With r2SCAN+rVV10, we obtain for the reaction Hf(NEtMe)4 → C12H31HfN4* + H* (by C-H scission; Hf(NEtMe)4 = tetrakis(ethylmethylamido)hafnium) at a full inhibitor layer of acetylacetone (enol) (bound by Hacac → C5H7O2* + ½ H2; 2.7 per nm²), less one molecule per cell, on bare W(110) surface (in-plane cell area 1.48 nm²) (remark: an unconfirmed saddle) a Bader net atomic charge of the reacting W at the saddle point of 0.24 e, a Bader net atomic charge of the reacting C at the saddle point of 0.27 e and a Bader net atomic charge of the reacting H at the saddle point of -0.21 e.